CuRuY (#74) / r2SCAN / mean Bader basin volume (Y): 14.9 Å³ / mean Bader basin volume (Ru): 20.7 Å³ / mean Bader basin volume (Cu): 15.3 Å³